First-principles data

At the r2SCAN+rVV10 level, Na4SnSb3 [No. 38] shows a cell volume per atom of 25.8 Å³/atom. At the r2SCAN+rVV10 level, ordered Ge0.5Si0.5 [No. 186] shows a cell volume per atom of 21.1 Å³/atom. According to DFT-r2SCAN, TbCo2B2 [No. 139] has a cell volume per atom of 11.8 Å³/atom. According to rev-vdW-DF2, SrPdN [No. 131] has a cell volume per atom of 18.7 Å³/atom.